Simulation summary

Calculations on the (001) Cu8 Fe1 surface (I4/mmm) (slab thickness = 7.1 Å) with EAM (force field) (remark: not the ground state) yield a surface energy of 1.55 J/m². With DFT (r2SCAN), we obtain for the (001) Ga2 Ru1 surface (Fddd) (slab thickness = 10.8 Å) a surface energy of 1.81 J/m². With PET-OMat-S (machine-learned potential), we obtain for the (100) surface of orthorhombic gersdorffite (NiAsS) (slab thickness = 11.2 Å) a surface energy of 0.44 J/m². Calculations on the (0001) Cu1 Pd3 surface (P63/mmc) (slab thickness = 11.1 Å) with DFT (r2SCAN) yield a surface energy of 1.47 J/m².